We ran RPBE at r2SCAN's lattice on interstitial O paired with N on a lattice site in diamond cubic silicon (No. 227) (defect charge +1, Cs point symmetry) and found that its mean O–Si distance over 2 neighbors of the defect O atom in a 64-site cell with one k-point is 1.642 angstrom and its mean N–Si distance over 2 neighbors of the defect N atom in a 64-site cell with one k-point is 1.956 angstrom.